DFT results

formula; system; method; remark; result
B grain-boundary diffusion in fcc Rh along the Σ5 (210)[001] symmetric tilt boundary; -; r²SCAN; this method missed its lab check; "migration barrier of the interstitial B (along [001]) 1.41 eV; migration barrier of the interstitial B (along [1-20]) 1.95 eV"
B diffusion along the coincidence interface of Rh(111) with Ti(0001); matched at 16:13 surface cells, rotated by 13.9°, Ti strained by 1.6% and 1.6%; GGA-PBEsol; "the same calculation in r2SCAN missed its lab check; an idealized interface"; "migration barrier of the interstitial B (along [-101]) 1.53 eV; migration barrier of the interstitial B (along [1-21]) 1.53 eV"
B diffusion along the coincidence interface of Cu(111) with bcc Ta(110); matched at 14:10 surface cells, rotated by 10.2°, Ta strained by 3.1% and -2.7%; RPBE; "the same calculation in r2SCAN missed its lab check; an idealized interface"; "migration barrier of the interstitial B (along [-101]) 1.29 eV; migration barrier of the interstitial B (along [1-21]) 1.29 eV"